When an Y–B defect pair (Y_Al–B_Al) in AlN (charge +1, spin 1/2, about Cs symmetry, nucleus: B with 3 N at 1.46 to 1.53 Å, part of the defect, 2.82 Å from the atom with the most spin) is calculated with DD-PBE0 on HSE06 geometries, the ¹¹B Fermi contact term A_iso is 1.15 MHz, the dipolar hyperfine coupling T of ¹¹B (A∥ = a_iso + 2T) is 0.63 MHz, the nuclear quadrupole coupling constant of ¹¹B is 3.56 MHz and the local spin population from Voronoi analysis is 0.000 electrons.
When a N–B defect pair (N_B–B_N) in h-BN in #194 (at the measured lattice, charge -1, spin 1/2, about C1 symmetry, nucleus: B with 2 N at 1.44 to 1.49 Å and 1 B at 1.60 Å, with the most spin) is calculated with PBEsol on HSE06 geometries (remark: this charge is never the stable one), the ¹¹B Fermi contact term A_iso is 0.65 MHz, the dipolar hyperfine coupling T of ¹¹B (A∥ = a_iso + 2T) is 15.9 MHz, the nuclear quadrupole coupling constant of ¹¹B is 2.84 MHz and the local spin population from Voronoi analysis is 0.240 electrons.
When a Fe–B defect pair (Fe_Ga–B_Ga) in GaN (charge 0, spin 5/2, about C1 symmetry, nucleus: B with 4 N at 1.65 to 1.68 Å, part of the defect, 3.12 Å from the atom with the most spin) is calculated with HSE06 (remark: in a test radical the isotropic part was over 25% off the all-electron value), the ¹¹B Fermi contact term A_iso is 1.00 MHz and the dipolar hyperfine coupling T of ¹¹B (A∥ = a_iso + 2T) is 0.83 MHz.
When B on Si's site next to B on Si's site in HfSiO4 in I41/amd (charge -1, spin 1/2, about C1 symmetry, nucleus: B with 4 O at 1.50 to 1.51 Å, part of the defect, 3.53 Å from the atom with the most spin) is calculated with DD-PBE0 on HSE06 geometries (remark: this charge is never the stable one), the ¹¹B Fermi contact term A_iso is -0.69 MHz, the dipolar hyperfine coupling T of ¹¹B (A∥ = a_iso + 2T) is 0.54 MHz, the nuclear quadrupole coupling constant of ¹¹B is -0.20 MHz and the local spin population from Voronoi analysis is 0.000 electrons.
When a Si–B defect pair (Si_C–B_C) in C in #227 (charge 0, spin 1/2, about C3v symmetry, nucleus: B with 3 C at 1.54 Å and 1 Si at 1.83 Å, part of the defect and with the most spin) is calculated with r²SCAN on HSE06 geometries (remark: in a test radical the isotropic part was over 25% off the all-electron value), the ¹¹B Fermi contact term A_iso is 44.3 MHz and the dipolar hyperfine coupling T of ¹¹B (A∥ = a_iso + 2T) is 27.2 MHz.